1. Er2Ir6B (No. 225): PBEsol density 18.64 g/cm^3, energy relative to the most stable decomposition products -54 meV per atom, total density of states (TDOS) at E_F 0.42 per eV per atom
2. DyIr3Si2 (No. 74): r2SCAN density 13.83 g/cm^3, energy relative to the most stable decomposition products 32 meV per atom, total density of states (TDOS) at E_F 0.22 per eV per atom
3. B1 thorium monocarbide: r²SCAN+rVV10 density 10.60 g/cm^3, energy relative to the most stable decomposition products -5 meV per atom, cohesion energy 7.46 eV atom⁻¹, total density of states (TDOS) at E_F 0.41 per eV per atom; vs lab value: density 10.646 g/cm³ (B1, X-ray density), cohesive energy 1435 kJ/mol (heats of formation)
4. SrCaMn2O6 (P21/m): r2SCAN density 5.22 g/cm^3, energy relative to the most stable decomposition products 38 meV per atom, cohesion energy 5.33 eV atom⁻¹
5. HfGe (No. 63): r2SCAN density 11.54 g/cm^3, energy relative to the most stable decomposition products 23 meV per atom, cohesion energy 5.83 eV atom⁻¹, total density of states (TDOS) at E_F 0.30 per eV per atom
6. LuB3 (Cmmm): r2SCAN density 8.69 g/cm^3, cohesion energy 6.12 eV atom⁻¹, total density of states (TDOS) at E_F 0.195 per eV per atom
7. Tl3Cd8In2Te5F11 (No. 115): r²SCAN+rVV10 density 6.59 g/cm^3, energy relative to the most stable decomposition products 73 meV per atom, cohesion energy 3.11 eV atom⁻¹
8. ZnGa2SnP4 (P-42m): r2SCAN density 4.34 g/cm^3, cohesion energy 3.39 eV atom⁻¹
9. Zr3Ti3BeGe2 (No. 189): PBEsol density 6.14 g/cm^3, energy relative to the most stable decomposition products 12 meV per atom, total density of states (TDOS) at E_F 1.37 per eV per atom
10. Ta3Re2CoSi3 (No. 189): r2SCAN density 13.57 g/cm^3, cohesion energy 6.93 eV atom⁻¹, total density of states (TDOS) at E_F 0.316 per eV per atom
11. Tl5Cd8Te5F11 (No. 115): r²SCAN+rVV10 density 7.03 g/cm^3, energy relative to the most stable decomposition products 19 meV per atom, cohesion energy 3.12 eV atom⁻¹
12. Hf2Ti2C3N (No. 160): r2SCAN density 9.35 g/cm^3, energy relative to the most stable decomposition products 55 meV per atom, cohesion energy 7.47 eV atom⁻¹, total density of states (TDOS) at E_F 0.15 per eV per atom
13. Sc3SnN (No. 221): r2SCAN density 5.06 g/cm^3, energy relative to the most stable decomposition products -10 meV per atom, cohesion energy 5.32 eV atom⁻¹, total density of states (TDOS) at E_F 0.57 per eV per atom
14. silica (SiO2) (No. 122): r2SCAN density 2.23 g/cm^3, energy relative to the most stable decomposition products 6 meV per atom, cohesion energy 6.47 eV atom⁻¹; vs lab value: SiO2 (phase not stated): density 2.65 g/cm³ (crystalline); SiO2 (α-tridymite): cohesive energy 6.3675 eV per atom (0 K)
15. Na2FeAlO4 (No. 76): r²SCAN+U density 3.04 g/cm^3, energy relative to the most stable decomposition products 23 meV per atom
16. Ca2PbTiO6 (No. 31): PBEsol density 5.84 g/cm^3, energy relative to the most stable decomposition products 42 meV per atom